Simulation summary

## CrAg₃Te₄ (P4̄3m, No. 215)
DFT-PBEsol results
mean atomic volume: 31.6 Å³/atom

## Y₃LuS₄Te₂ (P1̄, No. 2), P-1 order with 43% unlike pairs
DFT-PBEsol results
mean atomic volume: 28.7 Å³/atom

## chalcopyrite ZnSnSb₂, +3% uniaxial strain along [100], other dimensions held
DFT-r2SCAN results
strain energy per atom: 6.166 meV per atom
uniaxial stress (+ tensile, − compressive): 2.027 GPa

## Zr₃InN (Pm3̄m, No. 221), -2% uniaxial strain along [001]
AM05 results
mean atomic volume: 18.0 Å³/atom